r²SCAN+rVV10 run on monoclinic Ba3CaI8 (#8) finished: electric field gradient Vzz at Ca = 0.46 ×10²¹ V/m², (Vxx − Vyy)/Vzz at the Ca site = 0.73, Ca quadrupolar coupling magnitude = 0.453 MHz, max. NQR freq. (Ca) = 0.092 MHz
r²SCAN+rVV10 shifted to the HSE06 gap run on monoclinic C8H13I2NO (#4) finished: photon energy at which the direct absorption coefficient reaches 1 μm⁻¹ = 3.54 eV, calculated absorption onset energy minus bandgap = 0.01 eV, photon energy at which the direct absorption coefficient reaches 10 μm⁻¹ = 4.23 eV, 589 nm absorption coefficient due to k-conserving transitions = 0.00 per μm, ideal solar conversion efficiency of a 0.5 micron thick PV cell without phonon-assisted absorption = 1.1 %
r2SCAN run on Ce2OsN3 (Immm) finished: Ce 5d orbital occupancy per atom = 1.7, cerium 5d band centre (filled states only, Fermi level at zero) = -3.63 eV, Ce 4f orbital occupancy per atom = 1.0, cerium 4f band centre (filled states only, Fermi level at zero) = -1.46 eV, Os 5d orbital occupancy per atom = 6.1, osmium 5d band centre (filled states only, Fermi level at zero) = -3.37 eV
r2SCAN run on tetragonal Ca5MgZn (#123) finished: worst-axis resistivity scaling figure of merit ρ0 × λ = 38.9 ×10⁻¹⁶ Ω m², current spin polarisation P = -20 %
r²SCAN+rVV10 run on orthorhombic SSeSi (#65) finished: energy above the convex hull = 16 meV/atom, cohesive energy of the solid = 4.14 eV per atom, crystallographic density Dx = 3.11 g/cc; vs observed: SSeSi (phase not stated): density = 2.67 g/cm³ (orthorhombic, shock-synthesised, X-ray density)
r²SCAN+rVV10 shifted to the HSE06 gap run on monoclinic KC6HO4Cl2·2H2O (#14) finished: long-wavelength index of refraction = 1.95, high-frequency dielectric constant = 3.78, n at 589 nm = 2.39, birefringence in the long-wavelength limit = 0.209, double refraction for 589 nm light = 0.453, photon energy at which the direct absorption coefficient reaches 1 μm⁻¹ = 2.25 eV
r²SCAN+U+rVV10 shifted to the HSE06 gap run on monoclinic Br5CaMnRb (#15) finished: RI at 589 nm (vibration direction 12° from a) = 1.74, refractive index along the b axis at 589 nm = 1.75, refractive index at 589 nm at 10° to the c axis = 1.77
r²SCAN+rVV10 run on orthorhombic Sb3Tm5 (#62) finished: mean ε2 over 800–2500 nm (interband only, no Drude term) = 27
r2SCAN run on tetragonal Cr12Ga2Mn3Se24 (#119) finished: effective mass of holes in the a–b plane = 3.5 m0, mh* (∥ c) = 3.0 m0
r2SCAN run on tetragonal SiTbTi (#129) finished: lightness (L*) = 75, a* coordinate in CIELAB color space = -1, b* coordinate in CIELAB colour space = -2, C* (CIELAB color) = 3
r2SCAN run on orthorhombic Au6Ca5La (#65) finished: Fermi-level density of states g(EF) in the presence of SOC = 0.64 per eV per atom
r2SCAN run on tetragonal Ag2F6Ir (#136) finished: average Bader charge of Ag = 0.85 e, average Bader charge of Ir = 2.14 e, average Bader charge of F = -0.64 e
r2SCAN run on Ti3MoZn2 (P4/mmm) finished: formation energy per atom = -0.22 eV per atom
r²SCAN+U run on tetragonal Ag5CoF8 (#82) finished: effective mass of holes in the a–b plane = 3.2 m0, mh* (∥ c) = 9.0 m0
r2SCAN run on tetragonal BiSn5Y8 (#82), Sn-119 Moessbauer spectrometry finished: average Mössbauer isomer shift (IS) referenced to CaSnO3 or SnO2 = 1.81 mm/s
r2SCAN run on monoclinic Pd8PtV2 (#12) finished: mean atomic volume = 14.7 Å³ per atom